Calculated properties

1. wurtzite ZnO doped with 50% Mg on the cation sites, (0001) film, biaxial strain ε = -3%, one quasi-random cation arrangement in a Zn$_{24}$Mg$_{24}$O$_{48}$ cell: r2SCAN+rVV10 effective coordination number of zinc 4.0, mean interatomic distance from Zn to its bonded neighbors 1.955 Å, effective coordination number of magnesium 4.0, mean interatomic distance from Mg to its bonded neighbors 1.941 Å, effective coordination number of oxygen 4.0, mean interatomic distance from O to its bonded neighbors 1.948 Å